First-principles data

When monoclinic Sn2WF8 in C2/m is calculated with r2SCAN+U+rVV10, the magnetisation is 0.13 T.